DFT results

DFT-PBEsol gives a neutral Cd antisite on the As site (Cd_As) in CdSiAs2 (cadmium silicon arsenide) (P-4m2) (periodic cell with 32 atoms) a density of states within about 0.4 eV of the Fermi level of 0.224 states/eV per atom.
hybrid DFT (HSE06) gives the (0 1 0) surface of Zr4Co intermetallic (Ibam) (film 12.6 angstroms in thickness) a calculated band gap of 0.00 eV.
PET-OMat-S+D3(BJ) (machine-learned potential) gives MoCr intermetallic (Fd-3m) a formation energy of 0.10 eV/atom.
r2SCAN+D3(BJ) gives P substituting for Se (site 1 of 5) in Ta2W3S5Se5 (Cm) (1 in 15) a lattice constant a of 12.67 Å, a lattice constant b of 3.299 Å, a lattice constant c of 14.81 Å, a mean distance from the doped site to its 3 nearest neighbours of 2.425 Å and a change in volume per atom of -0.723 %.
MACE-MPA-0 (machine-learned potential) predicts that the neutral Cu interstitial (Cu_i) in Mn2GeI6 (P-31m) (27-atom host supercell, chemical potentials taken from the elemental phases) (remark: not the ground state; doubtful: it includes the strain energy of another functional's geometry) has a formation energy of 1.46 eV.
DFT (r2SCAN) predicts that the (0 0 1) surface of Fe2Co3Pt4 intermetallic (C2/m) (film 15.0 angstroms in thickness) has a surface energy of 2.25 J/m2.
DFT (r2SCAN) predicts that a (001) film of VFe2Pt2 intermetallic (film thickness ca. 8 Å, Miller indices {110} referred to the underlying tetragonal lattice) (remark: doubtful) has a work function of 4.68 eV.
DFT-PBEsol predicts that SrAu2Ga intermetallic (P63/mmc) has a volume of 22.9 Å³/atom.